First-principles data

At the revTPSS level, the (110) surface of TiSnS4 (Imma) (10.0 Å film) shows a theoretical band gap of 0.97 eV.
According to PET-OMAD-S (machine-learned potential), Cu substituting for Rh in BaRhPt2Ga4 (R-3m) (1 in 4) has a substitution energy of 1.12 eV.
At the HISS level, a sheet of SiS (Cmc21) (2 layers) (remark: doubtful: this k-mesh is coarse for a metal) shows a VBM depth below vacuum of 5.76 eV.
According to r2SCAN, a S dopant on an As site (S$_{\mathrm{As}}$) (site 1 of 2) in InAl$_4$As$_2$Sb$_3$ (R3m, No. 160) (25% S doping) has a unit cell dimension a of 4.305 angstrom, a unit-cell parameter c of 51.64 angstrom, a ⟨d⟩ from the doped site to its 4 NNs of 2.465 angstrom and an atomic volume change ΔΩ/Ω$_0$ of -0.617 %.